Pca2₁ Hf0.5Zr0.5O2 with 6.25% Ge on the cation sites, (111) film, biaxial strain ε = +2%, one quasi-random cation arrangement in a Hf15Zr15Ge2O64 cell
functional: DFT (PBEsol)
remark: not checked against measurements
calculated band gap Eg (counting any defect levels): 3.79 eV

clean Al(111), N atom (in C2H6N; bonded to 2 C, and to 2 Al of the surface) of the adsorbed product of the step SiMe3* → SiMe2* + Me* (earlier: SiMe3(NMe2) dissociates at its bond to NMe2), adsorbed at a surface density of 0.91 × 10¹⁴ per cm²
functional: r2SCAN on r2SCAN+rVV10 geometries
remark: the product may have lower forms
ground-state QTAIM charge of N: -1.60 e
N Bader charge (core-hole state, incl. hole charge): -1.38 e
Bader electrons gained by the adsorbate upon core-hole creation (overestimates the charge transfer): 0.39